First-principles data

Compound; Space group; Case; Functional; Remark; Result
sapphire (Al2O3); -; native oxygen interstitial (O_i), charge +1, spin 1/2, about C1 symmetry, nucleus: Al with 6 O at 1.81 to 1.98 Å, 2.44 Å from the atom with the most spin; r2SCAN on HSE06 geometries; -; "quadrupole coupling eQVzz/h of ²⁷Al 3.05 MHz; net spin on the atom (in its Voronoi cell) 0.002 electrons"
the reaction CH3C(CH2)CH2* → CH3C(CH)CH2* + H* on Al/Rh-terminated RhAl(110); -; -; rev-vdW-DF2; not checked against measurements; reaction energy (each species adsorbed separately) 0.35 eV
CH3NCO adsorbed on the Ru(10-11) surface; -; -; rev-vdW-DF2; -; "shortest bond from adsorbate N to surface Ru 2.08 Å; shortest bond from adsorbate C to surface Ru 2.16 Å; C-H bond length within the adsorbate 1.10 Å; longest C-N bond length within the adsorbate 1.47 Å; C-O bond length within the adsorbate 1.24 Å"
reactant complex of the gas-phase oxidative addition Ru(tmm)(CO)2 + SiH2Cl2 → RuH(SiHCl2)(tmm)(CO)2; -; "singlet; tmm: trimethylenemethane"; ωB97X-D3(BJ); -; "Si-H distance (bond that the reaction breaks) 1.47 Å; Si-H Mayer bond order (bond that the reaction breaks) 0.95; Ru-Si distance (bond that the reaction forms) 3.34 Å; Ru-Si Mayer bond order (bond that the reaction forms) 0.05; Ru-H distance (bond that the reaction forms) 3.40 Å; Ru-H Mayer bond order (bond that the reaction forms) 0.00"
Ru5Si3; Pbam; structure optimized with r2SCAN, axes chosen so that b > a > c; DFT (PBEsol); -; ballistic conductance per area (across the (111) plane) 0.570 ×10¹⁵ S/m²
PtAl2; Fm-3m; O trapped at a vacancy of Pt; PBEsol on rescaled r2SCAN geometries; "not checked against measurements; a lower, broken-up form of the interstitial isn't counted"; "log10 of the vacancies per host atom needed to trap half of the O (100 °C) -31.6; log10 of the vacancies per host atom needed to trap half of the O (400 °C) -17.8; log10 of the vacancies per host atom needed to trap half of the O (800 °C) -11.4"
layered hexagonal (held flat) GaN with Y on 8.33% of the cation sites; -; clamped to the wurtzite phase's (0001) plane at -2% biaxial strain, one quasi-random Ga44Y4N48 cell; DFT (r2SCAN); not checked against measurements; "lattice constant a 3.174 Å; lattice constant c 5.683 Å"
otherwise adsorbate-free Si(001)-(2×1) capped by one monolayer of Ge; -; "reaction BH* → B* + H* (decomposition of an adsorbed fragment; the group's H moves to a surface Ge atom that is three or more bonds from its site) bridging neighbouring atoms of two dimers in one row (Ge and Ge), slab model with a 2.36 nm² lateral cell"; HSE06-D3(BJ)//r2SCAN+rVV10; "not checked against measurements; a state with two lone dangling bonds may have a lower, spin-polarized form; its electronic state is in doubt; the reference surface relaxed to a lower form; the surface rearranged as it relaxed"; reaction energy 1.41 eV
hydroxylated α-cristobalite SiO2(101) (single silanols, 4.9 OH/nm²); -; "O atom (in Cl3H3HfO4Ta; bonded to H and Ta; donating an H bond to O) of the adsorbed product of the step Ta-O-H* + HfCl4 → Ta-O-HfCl3* + HCl (earlier: TaCl5 binds at O-H and loses Cl as HCl, then H2O replaces the grafted group's Cl with OH, releasing HCl (four times)), adsorbed at a surface density of 0.61 × 10¹⁴ per cm²"; PBEsol ΔSCF on r2SCAN+rVV10 geometries; "not checked against measurements; the product may have lower forms"; core-level O 1s binding-energy shift (relative to O bonded to 2 H in gaseous H2O) -2.42 eV
amorphous In-Zn oxide (In:Zn = 1:3); -; "In atom (bonded to 5 O; 3.23 Å from the defect) at an O vacancy (charge +2; the missing O was bonded to 2 In and 2 Zn; nearest metals In at 2.2 Å, Zn at 2.5 Å, Zn at 2.5 Å, In at 2.7 Å and In at 3.2 Å)"; LAK on r2SCAN geometries; "such values missed their lab check, which had only other elements; a learned potential made the glass"; quadrupole coupling C_Q of ¹¹⁵In 105 MHz
a-In–Ga–Zn–O with cation ratio In:Ga:Zn = 1:3:2; -; O atom (bonded to 2 Ga and 1 Zn at 1.85 to 2.05 Å), quenched, defect-free, sample ID 3; DFT (r2SCAN); "such values missed their lab check; a learned potential made the glass"; "quadrupole coupling C_Q of ¹⁷O 3.81 MHz; field-gradient asymmetry η 0.51"
gas-phase ion-pair formation e⁻ + RhCp(thf) → Rh(thf)⁺ + Cp⁻ + e⁻; -; thf: tetrahydrofuran; B2GP-PLYP-D3(BJ)//ωB97X-D3(BJ); not checked against measurements; thermochemical threshold energy at 0 K 7.51 eV